Calculated properties

* In₃Al₂P₃Sb₂ [No. 8]: r²SCAN-L computed largest spacing between adjacent energy levels near the Fermi level 0.740 eV, computed energy of the lowest unoccupied state relative to the highest occupied state 0.740 eV
* LiBaBi [No. 194], Sb_Bi center, 1 out of 8: WC computed largest spacing between adjacent energy levels near the Fermi level 0.431 eV, computed energy of the lowest unoccupied state relative to the highest occupied state 0.431 eV
* Mg₂CdZnO₄ [No. 123]: DFT (LDA) computed largest spacing between adjacent energy levels near the Fermi level 0.535 eV, computed energy of the lowest unoccupied state relative to the highest occupied state 0.535 eV
* Rb2PdF2Cl2 [Pmm2], neutral F vacancy, 28-atom cell: DFT-r2SCAN computed largest spacing between adjacent energy levels near the Fermi level 1.521 eV, computed energy of the lowest unoccupied state relative to the highest occupied state 1.051 eV
* SrMnF₅ [No. 15], O_F center (site 1 of 3), 1 out of 20: DFT-HSE06 (remark: not the ground state; doubtful: this method may have relaxed the cell to another structure than the given one) computed largest spacing between adjacent energy levels near the Fermi level 3.240 eV, computed energy of the lowest unoccupied state relative to the highest occupied state 3.240 eV
* Hf₂ZrTiO₈ [No. 12], neutral Zr_Hf center, periodic cell with 36 atoms: evGW0@r²SCAN computed largest spacing between adjacent energy levels near the Fermi level 4.517 eV, computed energy of the lowest unoccupied state relative to the highest occupied state 4.517 eV
* Zr3GeO8 [Fmm2]: DFT (LDA) computed largest spacing between adjacent energy levels near the Fermi level 4.024 eV, computed energy of the lowest unoccupied state relative to the highest occupied state 4.024 eV
* Rb₃GaF₆ [No. 2], Cd_Ga center, 1 out of 4: DFT-PBEsol computed largest spacing between adjacent energy levels near the Fermi level 5.046 eV, computed energy of the lowest unoccupied state relative to the highest occupied state 0.000 eV
* GaB₅P₆ [No. 8], neutral B_P center (site 2 of 6), periodic cell with 24 atoms: DFT-HSE06 computed largest spacing between adjacent energy levels near the Fermi level 0.515 eV, computed energy of the lowest unoccupied state relative to the highest occupied state 0.000 eV
* FrAsTeO6 [P312], neutral O vacancy, 27-atom cell: DD-r²SCANH computed largest spacing between adjacent energy levels near the Fermi level 5.315 eV, computed energy of the lowest unoccupied state relative to the highest occupied state 5.315 eV
* NaAuS₂O₈ [No. 14]: r²SCAN+rVV10 (remark: doubtful) computed largest spacing between adjacent energy levels near the Fermi level 3.011 eV
* Hf₂ZrTiS₈ [No. 156], neutral V_S center (site 5 of 8), periodic cell with 36 atoms: r²SCAN+D3(BJ)-ATM computed largest spacing between adjacent energy levels near the Fermi level 0.606 eV, computed energy of the lowest unoccupied state relative to the highest occupied state 0.000 eV
* Ca₆Sn₂O [No. 225], neutral V_O center, periodic cell with 36 atoms: DFT-HSE06 computed largest spacing between adjacent energy levels near the Fermi level 0.637 eV, computed energy of the lowest unoccupied state relative to the highest occupied state 0.637 eV
* wolframite-type ScTaO₄, In_Sc center, 1 out of 8: DFT-PBEsol computed largest spacing between adjacent energy levels near the Fermi level 3.920 eV, computed energy of the lowest unoccupied state relative to the highest occupied state 3.920 eV
* In₄Al₃P₄As₃ [No. 8]: DFT-HSE06 computed largest spacing between adjacent energy levels near the Fermi level 1.579 eV, computed energy of the lowest unoccupied state relative to the highest occupied state 1.579 eV
* KNa₂ScBr₆ [No. 146], Zr_Sc center, 1 out of 4: DFT-HSE06 computed largest spacing between adjacent energy levels near the Fermi level 3.118 eV, computed energy of the lowest unoccupied state relative to the highest occupied state 1.654 eV, cell spin magnetic moment 1 μB, largest single-site spin moment (m_max) 0.711 μB
* In₄Se₃S, atomically thin sheet: DFT-HSE06 computed largest spacing between adjacent energy levels near the Fermi level 2.372 eV, computed energy of the lowest unoccupied state relative to the highest occupied state 2.372 eV
* Ga₃AlP₂Sb₂ [No. 5]: DFT-HSE06 computed largest spacing between adjacent energy levels near the Fermi level 1.614 eV, computed energy of the lowest unoccupied state relative to the highest occupied state 1.614 eV
* ZnTe [No. 181], Rh_Zn center, 1 out of 12: r²SCAN+rVV10 computed largest spacing between adjacent energy levels near the Fermi level 0.240 eV, computed energy of the lowest unoccupied state relative to the highest occupied state 0.240 eV [measured: undoped ZnTe (phase not stated): band gap 2.25 eV (direct, mainly room-temperature values)]
* Ba₂SrB₂O₆ [No. 12], neutral Liᵢ center, periodic cell with 33 atoms: RS-DDH computed largest spacing between adjacent energy levels near the Fermi level 4.279 eV, computed energy of the lowest unoccupied state relative to the highest occupied state 1.727 eV, cell spin magnetic moment 1 μB, largest single-site spin moment (m_max) 0.061 μB
* CsKCdPb [Ama2], Ba substituting for K, 25% Ba: DD-r²SCANH computed largest spacing between adjacent energy levels near the Fermi level 0.411 eV, computed energy of the lowest unoccupied state relative to the highest occupied state 0.000 eV
* MgAl2Se4, In substituting for Al in a sheet, 1 in 8: HISS computed largest spacing between adjacent energy levels near the Fermi level 2.456 eV, computed energy of the lowest unoccupied state relative to the highest occupied state 2.456 eV
* Na₂CdMnCl₆ [No. 146], neutral Mnᵢ center, periodic cell with 30 atoms: HSEsol computed largest spacing between adjacent energy levels near the Fermi level 1.574 eV, computed energy of the lowest unoccupied state relative to the highest occupied state 1.574 eV, cell spin magnetic moment 20 μB, largest single-site spin moment (m_max) 4.567 μB
* CaAl₂O₄ [No. 11], Sc_Ca center, 1 out of 4: DFT-PBEsol computed largest spacing between adjacent energy levels near the Fermi level 4.348 eV, computed energy of the lowest unoccupied state relative to the highest occupied state 0.000 eV
* InAlSe₂ [No. 9]: DFT-PBEsol computed largest spacing between adjacent energy levels near the Fermi level 0.628 eV, computed energy of the lowest unoccupied state relative to the highest occupied state 0.628 eV
* InGaP₂ [No. 115]: HSEsol computed largest spacing between adjacent energy levels near the Fermi level 1.857 eV, computed energy of the lowest unoccupied state relative to the highest occupied state 1.857 eV [measured: InGaP2 (phase not stated): band gap 1.8 eV]
* Ga₄Al₃As₇ [No. 146]: PBEsol+D3 computed largest spacing between adjacent energy levels near the Fermi level 1.091 eV, computed energy of the lowest unoccupied state relative to the highest occupied state 1.091 eV
* NaLiZnO₂ [No. 156], Al_Zn center, 1 out of 9: r²SCAN+D4 computed largest spacing between adjacent energy levels near the Fermi level 2.321 eV, computed energy of the lowest unoccupied state relative to the highest occupied state 0.000 eV
* HZnOF [No. 62]: r²SCAN+SOC computed largest spacing between adjacent energy levels near the Fermi level 3.398 eV, computed energy of the lowest unoccupied state relative to the highest occupied state 3.398 eV [measured: HZnOF (Pna21): optical gap 3.25 eV (298 K, indirect transition assumed in Tauc analysis, UV-Vis Tauc plot)]
* In₂Al₄As₃Sb₃ [No. 156]: r²SCAN50 computed largest spacing between adjacent energy levels near the Fermi level 2.450 eV, computed energy of the lowest unoccupied state relative to the highest occupied state 2.450 eV
* ScInO₃ [No. 146], Cd_In center (site 1 of 2), 1 out of 8: r²SCAN+rVV10 computed largest spacing between adjacent energy levels near the Fermi level 3.108 eV, computed energy of the lowest unoccupied state relative to the highest occupied state 0.000 eV
* Al₄PAsSb₂ [No. 82]: DFT-HSE06 computed largest spacing between adjacent energy levels near the Fermi level 1.770 eV, computed energy of the lowest unoccupied state relative to the highest occupied state 1.770 eV